amorphous SiO2 slab with a coverage of 4.1 OH nm⁻², holding the O-Ru(PhEt)(Et-chd·H)* complex from addition of Ru(PhEt)(Et-chd) to O-H*, reaction Ru(PhEt)(Et-chd·H)* + H2 → Ru(Et-chd·H)(H2)* + PhEt, 1.45 nm² supercell, gas pressure 10 Pa
functional: transition-state theory on HSE06-D3(BJ)//r2SCAN+rVV10
remark: not checked against measurements; a lower path may exist; from a constrained structure, not a true saddle; one patch of a glass that a learned potential made; the precursor's own reaction is doubtful; the slab has a lower form; with estimated vibrations
log10 of the net rate per site in s⁻¹, ignoring competing reactions (150 °C): -19.0
log10 of the net rate per site in s⁻¹, ignoring competing reactions (250 °C): -14.7
log10 of the net rate per site in s⁻¹, ignoring competing reactions (350 °C): -11.7
log10 of the net rate per site in s⁻¹, ignoring competing reactions (450 °C): -9.6

gaseous HfCp2(OH)2, name: bis(cyclopentadienyl)dihydroxohafnium
functional: binary-encounter-Bethe (BEB) theory on Hartree-Fock orbitals with an ωB97M-V threshold
remark: not checked against measurements; Hartree-Fock's electronic state may differ from DFT's
electron-impact ionization rate coefficient (Maxwellian electrons, kT = 2 eV): 9.7e-16 m³/s
electron-impact ionization rate coefficient (Maxwellian electrons, kT = 3 eV): 6.6e-15 m³/s
electron-impact ionization rate coefficient (Maxwellian electrons, kT = 5 eV): 3.9e-14 m³/s
electron-impact ionization rate coefficient (Maxwellian electrons, kT = 10 eV): 1.9e-13 m³/s

WN (space group Pm-3m, No. 221), Mo_{i} diffusion
functional: HSE06 on r2SCAN geometries
remark: not checked against measurements; a lower path may be missing; a hybrid on so coarse a k-mesh is unreliable in a metal
migration barrier (in all three dimensions): 6.18 eV

cell of 16 MgO formula units in the NaCl structure with 1 Sr substituting for Mg, stress-free, space group Im-3m
functional: r2SCAN+rVV10
remark: not checked against measurements
effective coordination number of Sr: 6
largest displacement of Sr from its ideal site: 0.00 Å
largest displacement of O from its ideal site: 0.17 Å

amorphous oxide of In and Zn in the atomic ratio 1:3, O atom (neighbours Zn at 1.91 Å (which has 4 O), Zn at 2.06 Å (5 O), Zn at 2.08 Å (4 O), In at 2.15 Å (5 O)), sample 1, generated by quenching, no defect introduced, smeared by 1 eV, energy axis anchored to the peak position measured for ZnO
functional: r2SCAN with half a core hole
remark: not checked against measurements; a learned potential made the glass
peak cross-section of the O K-edge absorption (1st of 4 peaks): 0.87 Mb
peak cross-section of the O K-edge absorption (2nd of 4 peaks): 0.87 Mb
peak cross-section of the O K-edge absorption (3rd of 4 peaks): 0.91 Mb
peak cross-section of the O K-edge absorption (4th of 4 peaks): 0.88 Mb

gas-phase dissociative attachment (e + As(SH)3 → SH⁻ + As(SH)2)
functional: r2SCAN-D4//ωB97X-D3(BJ)
remark: not checked against measurements
thermochemical threshold energy at 0 K: 0.16 eV

the gas-phase dissociative ionization e⁻ + CHF2CF2CHF2 → CHF2CF2⁺ + CHF2 + 2 e⁻, parent molecule: 1,1,2,2,3,3-hexafluoropropane
functional: r2SCAN-D4//ωB97X-D3(BJ)
thermochemical threshold energy at 0 K: 12.56 eV

bare Ir(111), Si atom (in SiH; bonded to H, and to 3 Ir of the surface) of reacted SiH4 (split into SiH (on Ir) and 3 × H (on Ir)), coverage 0.98 per nm²
functional: r2SCAN on r2SCAN+rVV10 geometries
remark: other products may be lower
Bader charge of Si (ground state): 2.03 e
Bader charge of Si (with the core hole, counting its charge): 0.66 e
adsorbate's gain of Bader electrons with the core hole (which overstates the charge transfer): 2.03

monoclinic ZrO2, point defect H_{i}, net magnetization 0 μB (q = +1), 1 μB (q = 0)
functional: HSE06 hybrid DFT
remark: one charge is never the lowest (negative U)
transition level above valence band (+1/0): 5.05 eV
transition level below conduction band (+1/0): 0.24 eV

aqueous cleavage of the Si-F bond of Si(OH)3-F by water (helped by NH4⁺), 3 additional explicit H₂O, etchant at 1 mol L⁻¹, associative reaction path
functional: ωB97M-V/SMD//B3LYP-D4
remark: this method missed its lab check
electronic energy of the product complex relative to the separated reactants: -22.5 kJ/mol

oxygen monovacancy in the near-interface region of HfO2/SiO2 on (001) Si0.75Ge0.25 under Si-matched in-plane strain, 0.3 Å into the Si0.75Ge0.25 from interface 1, the upper (001) face of Si0.75Ge0.25 against SiO2, total charge 0, reaction: Si-Si + H2O → Si-OH + H-Si
functional: RPBE
remark: one path at one site in one model; not checked against measurements
forward barrier: 3.08 eV
reverse barrier: 1.46 eV
reaction energy (final less initial state): 1.62 eV

amorphous Al2O3 with 7.2 OH per nm², MoCl5 adsorbed on a full inhibitor layer of butyl(dimethylamino)dimethylsilane (bound by SiMe2(nBu)(NMe2) + H* → SiC6H15* + C2H7N; 2.7 per nm²), less one molecule per cell,, 1.11 nm² cell
functional: transition-state theory on optB88-vdW//r2SCAN+rVV10
remark: not checked against measurements; one patch of a glass that a learned potential made; the reference layer relaxed to a lower form; the slab has a lower form; with estimated vibrations
Arrhenius activation energy of molecular desorption (400 °C): 1.27 eV
log10 of the rate constant of molecular desorption in s⁻¹ (250 °C): 6.3
log10 of the rate constant of molecular desorption in s⁻¹ (400 °C): 9.0
log10 of the rate constant of molecular desorption in s⁻¹ (550 °C): 10.8

rearranged form of amorphous Si3N4 with F and NH, after replacing 2.6 N per nm² by 3 F each, reaction N(surface) + 3 HF(g) → 3 F(surface) + NH3(g), 1.16 nm² cell
functional: r2SCAN+rVV10
remark: not checked against measurements; a rebuilt layer, which a real surface needn't reach; its edge-sharing tetrahedra may be unusually reactive; one patch of a glass that a learned potential made
mean reaction energy (from zero up to this coverage): -4.29 eV
mean reaction energy (from 1.7 per nm² up to this coverage): -4.11 eV

3-layer GaSe slab with the stacking sequence AbbA BccB CaaC, sites labeled bottom to top, uppercase for anions and lowercase for cations
functional: optB86b-vdW
remark: not checked against measurements
valence band maximum relative to the vacuum above: -5.504 eV
conduction band minimum relative to the vacuum above: -4.270 eV

gaseous HfMe, name: methylhafnium
functional: r2SCAN-D4//ωB97X-D3(BJ)
remark: not checked against measurements
vertical ionization energy: 6.35 eV
adiabatic ionization energy: 6.30 eV
vertical electron affinity: 0.28 eV

gas-phase dissociative ionization e⁻ + BF3(NHMe2) → BF2(NHMe2) + F⁺ + 2 e⁻
functional: PBE0-D3(BJ)//ωB97X-D3(BJ)
remark: not checked against measurements
thermochemical threshold energy at 0 K: 24.57 eV